Computed values

| compound | method | remark | reaction threshold energy from thermochemistry at 0 K [eV] |
|---|---|---|---|
| dissociative electron capture by gaseous GaOCl to give GaCl + O⁻ | B2GP-PLYP-D3(BJ)//ωB97X-D3(BJ) | not checked against measurements | 1.77 |
| dissociative electron attachment to gas-phase Fe(CO)4(PH3) producing Fe(CO)3(PH3)⁻ and CO | PBE0-D3(BJ)//ωB97X-D3(BJ) | not checked against measurements | -0.03 |
| gas-phase electron-impact dissociative ionization RuOBr4 + e⁻ → O⁺ + RuBr4 + 2e⁻ | r2SCAN-D4//ωB97X-D3(BJ) | not checked against measurements | 17.33 |
| gas-phase DEA channel Cr(OH) + e⁻ → Cr⁻ + OH | ωB97M-V//ωB97X-D3(BJ) | not checked against measurements | 3.09 |